Calculated properties

Crystal  Space group  Case  Theory  Remark  Result  experiment
SnZnRhLi  F-43m, No. 216  -  r2SCAN  -  atomic volume 15.1 Å^3/atom  -
CdSnO4H2  C2/m, No. 12  -  r²SCAN+rVV10  -  magnetic moment 0.00 μ_B/atom  -
Nb2TiSr2Tl2O10  Ccc2, No. 37  -  r2SCAN  -  shear modulus of elasticity 27 GPa; modulus of elasticity in tension 69 GPa  -
Fe7Co4Ga  P-1  (122) surface  r2SCAN  -  E_surf 2.43 J/m²  -
BaSiC3  P6/mmm, No. 191  -  r2SCAN  -  heat of formation -0.24 eV atom⁻¹  -
ferroelectric perovskite TiCdO3  Pna2_1, No. 33  -  r2SCAN  -  ρ_calc 6.27 g cm⁻³; E_compound − E_competing phases 26 meV per atom; cohesive energy of the solid 5.38 eV atom⁻¹  TiCdO3 (orthorhombic, Pnma): density = 6.5 g/cm³ (298 K)
SrSn  Cmcm  -  r2SCAN  -  heat of formation -0.80 eV atom⁻¹  -
perovskite CuSeO3  Pnma, No. 62  -  r²SCAN+U  -  ρ_calc 5.40 g cm⁻³; E_compound − E_competing phases 17 meV per atom  -
W3Te2S4  C2/c, No. 15  -  r²SCAN+rVV10  -  ρ_calc 8.22 g cm⁻³; E_compound − E_competing phases 27 meV per atom; cohesive energy of the solid 5.35 eV atom⁻¹  -
Zn3BeMg2P4  P-3m1, No. 164  (0001) slab  the study of adsorption in HSE06 (starting from r²SCAN's structures)  -  HSE06 adsorption energy of NH3 -0.96 eV  -
Pd6Ra9O2  R-3, No. 148  -  r2SCAN  -  shear modulus of elasticity 12 GPa; modulus of elasticity in tension 31 GPa  -
Ti3Sc2B2C4  P6_3/mmc, No. 194  (11-22) slab  r2SCAN  -  E_surf 2.49 J/m²  -
K4Ge2Te  Fd-3m  -  r²SCAN+rVV10  -  heat of formation -0.54 eV atom⁻¹  -
BeCdTe2  Pmc2_1, No. 26  -  a search for surface states (r²SCAN+rVV10)  may differ on a face or cut of like energy  calculated Eg(surface) 1.89 eV  -
Mo8In15BiO48  Cmm2, No. 35  -  HSE06  -  calculated band gap with SOC 1.92 eV; ρ_calc 6.48 g cm⁻³  -
InGa2O4F  R-3m  -  HSE06  -  calculated smallest direct gap 3.96 eV; calculated band gap with SOC 3.76 eV  -
Mo3HgTe3  P6_3/m, No. 176  -  BEEF-vdW  -  magnetic moment 0.00 μ_B/atom  -
Zr4Mn3Fe3Co2  Amm2  (011) surface  r2SCAN  -  E_surf 2.24 J/m²  -
Sr2TeF2  I4/mmm, No. 139  (103) slab  r2SCAN  -  VBM depth below vacuum 3.41 eV  -
NbCa2O4F  Pnma, No. 62  -  HSE06  -  calculated smallest direct gap 5.53 eV; ρ_calc 3.62 g cm⁻³; E_compound − E_competing phases -4 meV per atom  -
B13C3N12  P-3m1, No. 164  -  HSE06  -  calculated E_gap 1.61 eV  -
CoAl3  Pnma  (011) surface, no spin  r2SCAN  -  work function φ 4.25 eV  -
V15LaF48  P-1, No. 2  -  r²SCAN+U  -  bulk elastic modulus 28 GPa  -
PtPd3As8  P2_1, No. 4  -  r²SCAN+rVV10  -  bulk elastic modulus 132 GPa  -
Ti5GeO12  I-4m2, No. 119  -  r²SCAN+U  -  magnetic moment 0.00 μ_B/atom  -
PdZn2K2O4  P4_2/m, No. 84  -  r2SCAN  -  bulk elastic modulus 49 GPa  -
Cs2Ga2Te3S  C2/c  -  HSE06  -  heat of formation -0.92 eV atom⁻¹  -
AlMgSbTe  P3m1, No. 156  (11-20) slab, slab: large  learned potential, on a structure that it relaxed and DFT didn't  -  ΔE_H* (MLFF energy and relaxation, not DFT-relaxed) 0.55 eV; ML-potential ΔE_ads(NH3) on the ML-relaxed, not DFT-relaxed, structure -1.47 eV; E_ads(H) − E_ads(NH3) (ML potential energies and geometry, not DFT-relaxed) 2.02 eV  -
Zr3Na2O2N2  P-3m1, No. 164  -  r²SCAN+rVV10  -  calculated E_gap 0.00 eV  -
Rh2Y  P6_3/mmc, No. 194  (11-21) slab  r2SCAN  -  E_surf 1.97 J/m²  -
BiAs3O6  Pnma  -  HSE06  -  calculated smallest direct gap 4.37 eV  -
Cd14GeSe16  I-42m  interstitial Cu  r²SCAN+rVV10  -  relaxation volume of one Cu interstitial 14.6 Å³; change in total magnetic moment of the cell on adding one Cu atom 0.93 μ_B  -